First-principles data

[LDA] rhombohedral Zr2AlB6 (#166): volume per atom = 9.4 A^3/atom
[PBEsol] RuCu2 (Cmcm): formation enthalpy = 0.28 eV atom⁻¹
[SG4] trigonal TaW5 (#164): electronic density of states near the Fermi level (within about 0.2 eV) = 0.347 states/eV per atom
[HISS] tetragonal Li2SrSiS4 (#121): theoretical band-gap energy = 4.24 eV [expt.: band gap 3.94 eV (tetragonal)]
[PET-MAD-S 1.6 (machine-learned potential)] hexagonal TiNb2AlC2 (#194): C44 = 162.0 GPa, Poisson's ratio ν_H in the Hill approximation = 0.206, polycrystalline P-wave velocity = 7.802 km/s, speed of sound (shear waves, polycrystal) = 4.747 km/s, θ_D from elastic constants = 663.4 K
[HSE06] tetragonal BaLa2Ga3 (#123): formation enthalpy = -0.52 eV atom⁻¹
[HSE06] Ta3Ag2 (Fmmm): theoretical band-gap energy = 0.00 eV
[r2SCAN] trigonal ReFePd (#156) (remark: not the ground state; doubtful): volume per atom = 13.3 A^3/atom
[PBEsol] rhombohedral Pb4CdS4Se (#160): electron effective mass = 0.14 m_0
[HSE06] Li3Tl (Fm-3m) (remark: without LO-TO splitting): maximum zone-center phonon frequency (no LO-TO splitting) = 343 1/cm
[r2SCAN] trigonal BaMgO2 (#152): theoretical band-gap energy = 3.78 eV
[r2SCAN] cubic Ti2MoPt (#225): volume per atom = 15.4 A^3/atom
[PBEsol] orthorhombic Sc4GaAlN6 (#38): formation enthalpy = -1.54 eV atom⁻¹
[MACE-MPA-0 (machine-learned potential)] trigonal Sn3Ge8Pb (#156), -2.25% (11-20) biaxial strain (remark: without LO-TO splitting): maximum zone-center phonon frequency (no LO-TO splitting) = 240 1/cm
[PET-MAD-S 1.6 (machine-learned potential)] monoclinic KAgPCl6 (#5): G_Hill = 3.53 GPa, Hill-averaged Young's modulus = 9.44 GPa, Poisson's ratio ν_H in the Hill approximation = 0.337, polycrystalline P-wave velocity = 2.354 km/s, speed of sound (shear waves, polycrystal) = 1.167 km/s, θ_D from elastic constants = 128.7 K
[PBEsol] SrMgCdH6 (P312): B_0 = 38 GPa